Simulation summary

Within r2SCAN + transition-state theory with r2SCAN vibrations, interstitial Lu in LuSi (space group Cmcm) (remark: this method missed its lab check on diffusion in compounds; its lowest form is Lu on Si's site plus Si interstitial) is found to have a log₁₀ of the defect's own diffusivity parallel to b (cm²/s, not multiplied by defect concentration) at 300 °C of -15.3.
Within r2SCAN+rVV10, SrTiO3 (perovskite, 4 f.u.) with Y-for-Ti substitution (×2) and O vacancy (×1) (cell relaxed to zero stress, most favorable configuration found, in space group Pm, pseudocubic coordinate system with a ≤ b ≤ c) (remark: this method missed its lab check; omits the quantum motion that keeps real SrTiO3 non-polar) is found to have a frequency of the a-polarised soft phonon of 148 cm-1, a soft-mode frequency (E ∥ b) of 222 cm-1, a c-axis soft-mode frequency of 139 cm-1, a soft-mode fraction of the ionic dielectric tensor component ε_ion,aa of 0.14, a ratio of the soft-mode dielectric strength to the ionic permittivity along b of 0.14 and a relative contribution of the soft mode to the lattice dielectric constant along c of 0.23.
Within r2SCAN+rVV10, polar orthorhombic (Pca2_1) ZrO2, Ga on 6.25% of cation sites, Sc on 6.25% of cation sites, compensating O vacancies on 3.12% of O sites (stress-free, single Zr28Ga2Sc2O62 special quasirandom structure, lowest-barrier path found without constraints for polarization reversal in 32 formula units) (remark: the polar phase is strongly distorted) is found to have a volume per cation site at the transition state of 33.80 Å3 and a computed band-gap energy (at the transition state) of 3.4 eV.
An O atom (neighbours Ga at 1.77 Å (which has 4 O), Ga at 1.85 Å (4 O); 2.72 Å from the defect) at an O vacancy holding one H (charge 0; as H on metal; the missing O was bonded to 3 Ga; nearest metals Ga at 1.7 Å, Ga at 2.2 Å, Ga at 2.3 Å, Zn at 3.2 Å and Ga at 3.5 Å) in a-Ga-Zn-O (cation ratio Ga:Zn = 5:1) was studied in LAK on r2SCAN geometries (remark: not checked against measurements; a learned potential made the glass; this form is never the stable one in HSE06), where its isotropic ¹⁷O hyperfine constant a_iso equals -23.7 MHz, its smallest-magnitude principal value of the ¹⁷O hyperfine tensor equals -15.9 MHz, its intermediate-magnitude principal value of the ¹⁷O hyperfine tensor equals -16.2 MHz and its principal ¹⁷O hyperfine coupling constant of largest magnitude equals -39.1 MHz.